DFT results

Crystal	Space group	Case	Theory	Remark	Result
orthorhombic NiPuC2	Amm2	(010) surface plane, thickness t = 4.5 Å	DFT (PBEsol)	-	mean distance to the nearest neighbour 1.752 Å; distance between the film's outermost nuclei 3.136 Å; shortest distance between two atoms 1.380 Å
GeP	-	nanosheet	DFT (r2SCAN)	-	lattice constant a 3.632 Å; height between the outermost atoms 4.529 Å
monoclinic GaIn6As7	Cm	P on the As site (site 3 of 7), 1-in-21 replacement	DFT (LDA)	-	calculated gap between filled and empty levels 0.000 eV
monoclinic In3Ag8	C2/m	-	PET-OMAD-S (machine-learned potential)	-	volume 17.9 Å³/atom
cubic GaCoMnNb	F-43m	(110) surface plane, thickness t = 6.2 Å	HISS	-	net magnetic moment 1.16 μB/atom
ZnPd2Sc3	-	(110)-oriented film, ≈9 Å thick, Pd → Cu substitution at the outermost Pd sites	hybrid DFT (HSE06)	-	calculated band gap 0.00 eV
tetragonal Mo5W4Zr	P4/mmm	(101) surface plane, thickness t = 12.4 Å	rev-vdW-DF2	-	calculated band gap 0.00 eV
Rh3Pt5	I4/mmm	neutral Rh vacancy (next to 10 Pt and 2 Rh), 32-atom cell, Rh-rich	PET-OMAD-S (machine-learned potential)	-	formation energy 1.04 eV
hcp Ni	P63/mmc	substitutional Nb impurity, 1-in-36 replacement	DFT (PBEsol)	-	density of states within about 0.4 eV of the Fermi level 1.572 states/eV per atom; spin polarisation near the Fermi level -61.04 %; largest spin moment on one atom 0.678 μB
monoclinic ordered Ca2Mg0.5Cd0.5PAs	Cm	-	PET-MAD-S 1.6 (machine-learned potential)	-	transverse speed of sound in a polycrystal 3.107 km/s; elastic Debye temperature 352.6 K
Na2InBiI6	R3	neutral Na vacancy (site 2 of 2), 40-atom cell	DFT (LDA)	-	calculated widest gap near the Fermi level 1.291 eV; calculated gap between filled and empty levels 0.000 eV
tetragonal CoNa3O2	P42/mnm	-	DFT (LDA)	-	net magnetic moment 0.33 μB/atom
tetragonal In5Ni2Zr	I4/mmm	-	SevenNet-l3i5 (machine-learned potential)	-	formation energy -0.17 eV/atom
Hf2ZrNi4Si4	C2/m	neutral Si vacancy (6-fold site), 33-atom cell, from the pure elements	r²SCAN-L	doubtful: it includes the strain energy of another functional's geometry	formation energy 3.18 eV
monoclinic Si5C	P2/m	neutral Si self-interstitial, supercell size: 24 atoms	GFN1-xTB (tight binding)	-	density of states within about 0.4 eV of the Fermi level 0.241 states/eV per atom
monoclinic Ga2Sr5	C2/c	(100) surface plane, thickness t = 9.0 Å	r²SCAN+D3(BJ)	-	surface energy 0.54 J/m2
tetragonal Zn2Co5Fe	I4/mmm	(100) surface plane, thickness t = 7.9 Å	hybrid DFT (HSE06)	-	net magnetic moment 1.52 μB/atom
triclinic ordered Cd0.25Zn0.75Te	P1	neutral Cd-on-Zn antisite (site 2 of 3), supercell size: 32 atoms	r²SCAN50	-	calculated widest gap near the Fermi level 4.504 eV; calculated gap between filled and empty levels 4.504 eV
trigonal AgTi3S6	P-31c	neutral Ag-on-Ti antisite (site 1 of 2), supercell size: 40 atoms	hybrid DFT (HSE06)	-	density of states within about 0.4 eV of the Fermi level 0.363 states/eV per atom
orthorhombic ordered Cd0.8Zn0.2Se0.4Te0.6	Imm2	(010) surface plane, thickness t = 8.8 Å	hybrid DFT (HSE06)	-	calculated band gap 2.06 eV
Ag3Zn3Al	P63/m	(0001) surface, 11.1 Å film	r²SCAN+SOC	doubtful	density of states within about 0.2 eV of the Fermi level 0.228 states/eV per atom
cubic ZnCuLaMg	F-43m	(110) surface plane, thickness t = 4.9 Å	HISS	-	work function 2.87 eV
monoclinic AlBa2	C2/m	(010) surface plane, thickness t = 9.1 Å	DFT (LDA)	doubtful: a label or description may not fit the structure that was computed	work function 2.43 eV
NaAlP2S6	Fdd2	Br substituting for S (site 2 of 3), 1 in 24	DFT (PBEsol)	-	net spin moment of the cell 1 μB; largest spin moment on one atom 0.198 μB